Simulation summary

## CH₄ on an amorphous HfO₂ film surface with [OH] = 6.7 nm⁻², adsorbed as the whole molecule, 0.84 per square nanometre
r2SCAN+rVV10 results
remark: one small patch, and a learned potential made the glass
shortest nonbonded distance from adsorbate H to surface Hf: 3.16 Å
largest change in C-H bond length on adsorption: 0.004 Å